Calculated properties

crystal & space group & theory & result \\
\hline
intermetallic Sr$_3$Pd$_2$Ga$_4$ & C2/m & r2SCAN meta-GGA & real part of the relative permittivity at 633 nm -10; optical dielectric constant (imaginary part, 633 nm) 9.6 \\
Zn$_2$SnTa$_2$O$_8$ (zinc tin tantalum oxide) & C2/c & r²SCAN shifted to the HSE06 gap & b-axis refractive index at 589 nm 2.24; n(589 nm) at 15° from c 2.26; index of refraction at 17° to the a-axis for a wavelength of 589 nm 2.32 \\
AgCuGa$_2$Se$_2$Te$_2$ & C2 & HSE06 hybrid DFT & calculated electronic band gap 1.19 eV \\
Na$_3$Li$_2$TcO$_6$ (sodium lithium technetium oxide) & C2/m & r2SCAN meta-GGA & nearest-neighbour bond length d(Tc–O) 1.88 Å; nearest-neighbour bond length d(Li–O) 2.12 Å; nearest-neighbour bond length d(Na–O) 2.26 Å \\
ZrMnGe$_2$ (zirconium manganese germanide) & P4/nmm & r2SCAN meta-GGA & Mn NQCC (absolute value) 16.7 MHz; highest pure quadrupole resonance frequency of manganese 5.02 MHz \\
C$_{28}$H$_{36}$N$_2$O$_4$S$_2$ & P$\bar{1}$ & r²SCAN+rVV10 & E_above_hull 130 meV per atom; atomization energy per atom 4.74 eV per atom; mass per unit volume 1.43 g/cc \\
Fe17InO24 & Imm2 & r²SCAN+U & N$_v$ at 300 K 3.3e+20 cm⁻³; ΔE to next VB (same spin) 0.00 eV; absolute energy difference between the majority- and minority-spin VBMs 0.91 eV \\
Cl$_4$Cs$_2$CuI$_2$ & I4/mmm & r²SCAN+rVV10 & saturation magnetisation μ_0M_s 0.040 T \\